Computed values

According to LDA, GaBSb2 [C2/m, monoclinic] has a density of states within about 0.2 eV of the Fermi energy of 0.398 states/eV per atom.